Simulation summary

Crystal; Space group; Case; Functional; Result
monoclinic Co₂Ni; #8; under uniaxial strain of +3% in the [001] direction; r2SCAN; magnetization M 1.5 Bohr magnetons per atom
LiBiO3; R-3c; -; PBEsol; "cell length a 5.405 Å; lattice parameter c 14.22 Å; D_calc 7.308 g/cm3; avg. NN distance rNN 1.952 Å; shortest distance between bismuth and a neighbouring atom 2.113 Å"
rhombohedral As₂OTe₂; #160; -; PBE+D3(BJ); lowest ω_opt(Γ) (< 0 if imaginary) -129.2 cm⁻¹
monoclinic N₂O₃Rb₂S₃; #6; -; HSE06@PBE; theoretical lowest direct bandgap 2.303 eV
monoclinic Cd₄PbTe₅; #12; -; LDA; volume 27 Å^3/atom
VSnSe4; P-3m1; -; r2SCAN; "DOS within ~0.2 eV of EF 0.443 states/eV per atom; electron spin polarization in an energy window around EF 71.53 %; highest spin moment of any atom 1.531 μB"
cubic Cu₄LiY; #216; under uniaxial strain of -1.5% in the [110] direction; r2SCAN; DOS within ~0.2 eV of EF 0.577 states/eV per atom
InGaAl5As7; Cm; -1% uniaxial strain along [010]; GFN1-xTB (tight binding); volume 22 Å^3/atom